First-principles data

| crystal | space group | theory | in-plane electron effective mass m*<sub>ab</sub> [mₑ] | c-axis electron effective mass [mₑ] |
|---|---|---|---|---|
| RbBiS<sub>2</sub> | R-3m | r²SCAN+rVV10 | 0.20 | 2.1 |